First-principles data

[rev-vdW-DF2] gaseous Ga2(NiPr2)2H4, from the crystal with space group C2/c, 2 formula units per primitive cell, hypothetical packing copied from the Al analogue: lowest vibrational frequency in the harmonic approximation = 9 1/cm
[rev-vdW-DF2] gaseous Zr(C8H13O3)4 (C8H13O3 has SMILES CC([O-])=CC(=O)OC(C)(C)C), from the crystal with space group I41/a, 2 formula units per primitive cell: lowest vibrational frequency in the harmonic approximation = 9 1/cm
[rev-vdW-DF2] gaseous Ga(hfac)(Me)2, from the crystal with space group I41/a, 8 formula units per primitive cell, hypothetical packing copied from the In analogue, an ordered model of a disordered crystal: lowest vibrational frequency in the harmonic approximation = 14 1/cm